r2SCAN ΔSCF on r2SCAN+rVV10 geometries run on bare Mo(110) surface, surface Mo atom (bonded to 10 Mo, and to C and O of the adsorbate; level with the adsorbate-free surface's top heavy atom; one of 2 alike) beside intact adsorbed CoCp(CO)2, adsorbed at an areal density of 0.89/nm² (remark: its lab check passed, but had no case like this) finished: Mo 3d5/2 binding energy (referenced to the Fermi level, calibrated to one measured line) = 227.92 eV, ΔBE(Mo 3d5/2) vs. the substrate peak = 0.03 eV, Mo 3d5/2 core-level shift excluding final-state screening, relative to the same line of the substrate = 0.12 eV, relaxation contribution to the Mo 3d5/2 chemical shift with respect to the substrate peak = -0.09 eV